methylated amorphous SiO2 (a model of SiOCH), with 2.8 Si-CH3 and 1.4 OH per nm², bis(hexafluoroacetylacetonato)copper adsorbed on a full inhibitor layer of (dimethylamino)trimethylsilane (bound by SiMe3(NMe2) + H* → SiC3H9* + C2H7N; 0.7 per nm²), 1.45 nm² cell, gas at 10 Pa by transition-state theory on rev-vdW-DF2//r2SCAN+rVV10 (remark: not checked against measurements; crowded by its periodic images; one patch of a glass that a learned potential made; the slab may have a lower form; with estimated vibrations) -> base-10 logarithm of the equilibrium fractional coverage of the intact adsorbate at 250 °C, without reactions -8.1
bare Ru(0001) surface, bis(ethylcyclopentadienyl)ruthenium adsorbed on a full inhibitor layer of imidazole (bound by imidazole → C3H3N2* + ½ H2; 4.4 per nm²), 1.57 nm² surface unit cell, gas-phase pressure of 10 Pa by transition-state theory on optB88-vdW//r2SCAN+rVV10 (remark: not checked against measurements; with estimated vibrations) -> base-10 logarithm of the equilibrium fractional coverage of the intact adsorbate at 250 °C, without reactions -6.0
amorphous HfO2 with 6.7 OH per nm², HfCl4 adsorbed on a full inhibitor layer of pinacolborane (bound by HBpin + H* → BC6H12O2* + H2; 3.3 per nm²), less one molecule per cell,, 1.19 nm² cell, gas at 10 Pa by transition-state theory on HSE06-D3(BJ)//r2SCAN+rVV10 (remark: not checked against measurements; it binds more strongly between the inhibitors; one patch of a glass that a learned potential made; with estimated vibrations) -> base-10 logarithm of the equilibrium fractional coverage of the intact adsorbate at 250 °C, without reactions -6.2
bare W(110) surface, AlCl3 adsorbed on a full inhibitor layer of butanethiol (bound by BuSH → C4H9S* + ½ H2; 6.1 per nm²), less one molecule per cell,, 1.48 nm² surface unit cell, gas-phase pressure of 10 Pa by transition-state theory on rev-vdW-DF2//r2SCAN+rVV10 (remark: not checked against measurements; it binds more strongly between the inhibitors; the reference layer relaxed to a lower form; with estimated vibrations) -> base-10 logarithm of the equilibrium fractional coverage of the intact adsorbate at 250 °C, without reactions -8.9
bare TiN(100), MoCl5 adsorbed on a full inhibitor layer of pentanenitrile (bound by BuCN → C5H8N* + ½ H2; 2.8 per nm²), less one molecule per cell,, 1.78 nm² cell, gas at 10 Pa by transition-state theory on r2SCAN+rVV10 (remark: not checked against measurements; its electronic state is in doubt; with estimated vibrations) -> base-10 logarithm of the equilibrium fractional coverage of the intact adsorbate at 400 °C, without reactions 0.0
bare Cu(111) surface, (benzene)(1,3-cyclohexadiene)ruthenium adsorbed on a full inhibitor layer of aniline (bound by aniline → C6H6N* + ½ H2; 5.4 per nm²), 1.48 nm² surface unit cell, gas-phase pressure of 10 Pa by transition-state theory on r2SCAN+rVV10 (remark: not checked against measurements; with estimated vibrations) -> base-10 logarithm of the equilibrium fractional coverage of the intact adsorbate at 250 °C, without reactions -10.2